Computed values

Formula, Space group, Case, Theory, Remark, Density of states within about 0.2 eV of the Fermi energy [states/eV per atom]
NiZrGe, #129, "(100)-oriented surface, 13.3 Å film", vdW-DF3-opt2, -, 0.761
fluorite-type PtAl2, Fm-3m, "(311) surface, 10.7 Å film", r2SCAN meta-GGA, doubtful, 0.476
CoMgB, #129, -, HSE06 hybrid DFT, -, 0.150
NiYGe2, #63, -, SOGGA, -, 0.411
BaPd2Al, Pmmn, "(100) surface, 8.6 Å film", MS-PBEl, -, 0.443
HgPt, -, "(110) film, about 8 Å thick", GGA-PBEsol, -, 0.349
CaCuSn, P-62m, -, r²SCAN+D3(BJ), -, 0.388
fcc palladium, -, "(311)-oriented surface, 10.5 Å film", OFR2, -, 2.191